At the PBEsol level, the band of the rock of SiH3 bonded to Si (2 modes per cell) at the reacting site after the step Si2H6(g) → SiH3* + SiH3* (at neighbouring atoms of two dimers in one row (bare Si and bare Ge)) on otherwise H-covered Si(001)-2×1 (2.4 nm² cell) (remark: not checked against measurements; the product may have lower forms; rough, from few k-points) shows an absolute IR intensity A per cell (E ∥ surface, both directions summed) of 2.8 km/mol.
According to PBEsol, the band of the bend of OH bonded to Si (the higher in wavenumber of 2 such; one mode per cell) at the reacting site before the step O-H* + O-SiH3* → (O)2SiH2* + H2 (earlier: SiH3(NiPr2) binds at O-H and loses NiPr2 as HNiPr2) on amorphous SiO2 with 4.1 OH per nm² (1.5 nm² cell) (remark: not checked against measurements; one small patch, and a learned potential made the glass; rough, from few k-points) has an absolute IR intensity A per cell (E ∥ surface, both directions summed) of 170 km/mol.